{"compound": "Ta3Nb4Ru7", "space_group": "P4mm", "system": "+1.5% biaxial strain in the (001) plane", "method": "PET-OMat-S (machine-learned potential)", "atomic volume [Å³ per atom]": 16.4}
{"compound": "ZrHf2SiO8", "space_group": "P-4m2", "method": "PBE", "theoretical bandgap energy [eV]": 1.85}
{"compound": "HfGeSi2O8", "space_group": "P3m1", "method": "SCAN", "remark": "doubtful: it includes the strain energy of another functional's geometry", "formation energy from the elements [eV atom⁻¹]": -2.75}
{"compound": "In4AuNi7", "space_group": "P2/m", "system": "+3% [100]/[010] shear strain", "method": "PBEsol", "theoretical bandgap energy [eV]": 0.00}
{"compound": "ordered Sn0.5Si0.5Se2", "space_group": "Cmmm", "method": "MACE-MPA-0 (machine-learned potential)", "atomic volume [Å³ per atom]": 25.0}
{"compound": "ordered Hf0.25Ti0.75Si2", "space_group": "C222", "system": "ε_biax = -3.6% in the (001) plane, all other strains zero", "method": "PET-MAD-S 1.6 (machine-learned potential)", "strain-induced change in total energy [meV atom⁻¹]": 52.12, "average in-plane stress (tensile positive) [GPa]": -17.84}
{"compound": "delta′-dititanium nitride", "system": "biaxially strained by +3% in the (001) plane", "method": "LDA", "density of states at the Fermi level [states/eV per atom]": 0.516}
{"compound": "ordered W0.75Mo0.25O3", "space_group": "P4/mmm", "system": "ε_biax = +2% in the (110) plane, all other strains zero", "method": "HSE06@PBE", "theoretical bandgap energy [eV]": 1.76}
{"compound": "AlCu2Ag", "space_group": "Fm-3m", "method": "PBE", "mean density of states in a window of roughly ±0.2 eV centred on EF [states/eV per atom]": 0.272, "avg. Fermi velocity vF [10⁵ m/s]": 12.38}
{"compound": "NbHf4N5", "space_group": "I4/mmm", "method": "vdW-DF", "atomic volume [Å³ per atom]": 11.9}
{"compound": "tungsten ditelluride (WTe2)", "system": "2D sheet", "method": "PBE", "conduction band minimum below the vacuum level [eV]": 3.62}
{"compound": "Mg2GeSiO6", "space_group": "R3", "system": "+2% biaxial strain in the (0001) plane, other dimensions held", "method": "PBEsol", "remark": "doubtful", "strain-induced change in total energy [meV atom⁻¹]": 11.82}